First-principles data

compound & symmetry & system & method & result & observed \\
\hline
ferroelectric orthorhombic ZrO2 & - & - & PBE0@PBE & theoretical band gap 6.57 eV & ZrO2 (phase not stated): band gap = 5.7 eV (approximate) \\
rhombohedral Ni1 Pt1(10-10) surface & No. 166 & 4.6 Å film & LDA & surface energy 2.45 J/m2 & - \\
rhombohedral Cd1 Pb1 Te2 & No. 160 & isolated sheet, 1 layer & HSE06@PBE & theoretical band gap 1.64 eV & - \\
Ga2 In1 Se3 & - & isolated sheet & GGA-PBEsol & theoretical widest gap near the Fermi level 1.758 eV; theoretical gap between filled and empty levels 1.758 eV & - \\